DFT results

* MnNi2Cl6 (#12): r²SCAN+U+rVV10 calculated bandgap 2.64 eV
* Zn5RuHf6 (#65): r²SCAN reflectance (λ = 450 nm) 55 %, reflectance (λ = 550 nm) 56 %, reflectance (λ = 633 nm) 56 %, reflectance (λ = 650 nm) 56 %
* RuMn8 (#139): r²SCAN site-resolved magnetic moment (Ru) -0.06 Bohr magnetons
* Y2SbSe (#59): r²SCAN+rVV10 interband imaginary permittivity ε″ at 3 eV 8.6, interband imaginary permittivity ε″ at 5 eV 8.0